When a surface O atom (bonded to 2 Hf, and to B of the adsorbate; 0.2 Å below the adsorbate-free surface's top heavy atom) beside reacted B2H6 (rearranged) on monoclinic HfO$_{2}$(001) after fluorination, with 7.6 F atoms/nm² in bridge sites (0.95 nm⁻² coverage) is calculated with r2SCAN on r2SCAN+rVV10 geometries (remark: one of several forms of this termination; the surface is metastable, as it has a lower form; other products may be lower), the Bader atomic charge q(O) in the electronic ground state is -1.39 e and the Bader charge of O with the core hole (hole charge included) is -0.84 e.